{"compound": "Be2GeSiN4", "space_group": "I-4, #82", "method": "DFT-HSE06", "magnetic moment [μB per atom]": 0.00}
{"compound": "monoclinic Y2MoO6", "method": "r2SCAN+U", "magnetic moment [μB per atom]": 0.00}
{"compound": "GeAs2Se4", "space_group": "R-3m", "method": "optB86b-vdW", "magnetic moment [μB per atom]": 0.00}
{"compound": "Ca16Ge15O48N", "space_group": "P-1", "method": "r2SCANh", "remark": "the magnetic order is undecided", "magnetic moment [μB per atom]": 0.01}
{"compound": "La4Ni3RuSi4", "space_group": "Pmm2", "method": "DFT-r2SCAN", "magnetic moment [μB per atom]": 0.00}
{"compound": "GaAl3O6", "space_group": "P-1, #2", "method": "DFT-r2SCAN", "magnetic moment [μB per atom]": 0.00}
{"compound": "AgCu8Hg4Ge3Te8S8", "space_group": "Imm2, #44", "method": "DFT-r2SCAN", "magnetic moment [μB per atom]": 0.00}
{"compound": "SrCu9Si2", "space_group": "I41/amd", "method": "DFT-r2SCAN", "magnetic moment [μB per atom]": 0.00}
{"compound": "NaSn3Se6", "space_group": "P2_1/m, #11", "method": "DFT-r2SCAN", "magnetic moment [μB per atom]": 0.00}
{"compound": "Co3Ru4", "space_group": "R-3m, #166", "method": "DFT-r2SCAN", "magnetic moment [μB per atom]": 1.70}
{"compound": "Ti5CuBi3", "space_group": "P63/mcm", "method": "r2SCAN+rVV10", "magnetic moment [μB per atom]": 0.00}
{"compound": "elpasolite Cs2NaYF6", "space_group": "Fm-3m, #225", "method": "DFT-r2SCAN", "magnetic moment [μB per atom]": 0.00}